First-principles data

Formula	Symmetry	Method	Remark	Enthalpy of formation [eV/atom]	experiment
ordered In₂S₁.₅Se₁.₅	R32	LDA	doubtful: it includes the strain energy of another functional's geometry	-0.59	-
barium zirconium niobium oxide (Ba₂ZrNbO₆)	P4/mmm	r2SCAN	doubtful: it includes the strain energy of another functional's geometry	-3.39	-
InAlN2	P3m1	PET-OMat-S (machine-learned potential)	-	-0.59	-
titanium tin oxide (Ti₂SnO₆)	C222	RPBE	-	-2.38	-
Ag2NiMn3O8	P63mc	PBE+U	-	-1.30	-
ZnTaN2	P-6m2	PET-OMat-S (machine-learned potential)	-	-0.49	-
silver copper chloride (AgCuCl₂)	R-3m	PBEsol	-	-0.34	-
Ir-Rh-Ni-Al compound Ir₂RhNiAl₄	P4mm	SevenNet-0 (machine-learned potential)	-	-0.91	-
HfZr2SiO8	Pmmm	RPBE	doubtful: it includes the strain energy of another functional's geometry	-2.95	-
In₂Ga₂Se₃Te	P3m1	LDA	doubtful: it includes the strain energy of another functional's geometry	-0.40	-
Ta₃C₂Si	P6₃/mmc	SevenNet-l3i5 (machine-learned potential)	-	-0.59	-
Tb-Fe-Al compound TbFe₆Al₆	Immm	PBE	-	-0.38	-
AlGa3O6	Cm	PBE	doubtful: it includes the strain energy of another functional's geometry	-2.04	-
Ti-Co-Cu compound TiCoCu	Imma	PBEsol	-	-0.16	-
ordered Hf₀.₂₅Zr₀.₇₅Se₂	P-43m	PBEsol	-	-1.10	-
scandium lead niobium oxide (ScPb₂NbO₆)	P4/mmm	r2SCAN	-	-2.52	-
rocksalt stannous sulfide	-	r2SCAN	doubtful: it includes the strain energy of another functional's geometry	-0.39	SnS (Pnma): formation enthalpy = -100 kJ/mol (298 K)
barium calcium magnesium arsenide (BaCaMg₄As₄)	P2/m	PET-OMat-S (machine-learned potential)	-	-0.92	-
BiGaS₂Te	Imm2	r2SCAN	-	-0.36	-
In3GaTe2Se2	F222	rev-vdW-DF2	doubtful: it includes the strain energy of another functional's geometry	-0.31	-
Au-Bi compound AuBi₄	P4/nbm	MACE-MPA-0 (machine-learned potential)	-	0.03	-
Sm4V3B6	R-3m	PBE	-	-0.34	-
indium(II) sulfide	I4/mcm	PBEsol	-	-0.45	InS (Pnnm): formation enthalpy = -138.1 kJ/mol (298.15 K)
Zr2CrFe3	Amm2	PBE	-	-0.20	-
WRuP₂I₂	P-6m2	rev-vdW-DF2	-	0.20	-
CsCl-type SiRu	Pm-3m	PET-OMAD-S (machine-learned potential)	-	-0.72	SiRu (phase not stated): formation enthalpy = -67 kJ/mol (298 K)
praseodymium copper manganese phosphide (Pr₂Cu₉Mn₃P₇)	Pm	PBE	-	-0.45	-
lithium bismuth telluride (LiBiTe₂)	R-3m	r2SCAN	-	-0.60	-
Mo-Pb compound MoPb₂	P6₂22	PBE	doubtful: it includes the strain energy of another functional's geometry	0.76	-
HfTiSiGe	Pmma	MACE-MPA-0 (machine-learned potential)	doubtful	-0.44	-
Sc10Ge3Si3	P-62m	PBE	-	-0.81	-
strontium gallium hafnium oxide (SrGa₂HfO₆)	Imm2	PBE	doubtful: it includes the strain energy of another functional's geometry	-2.47	-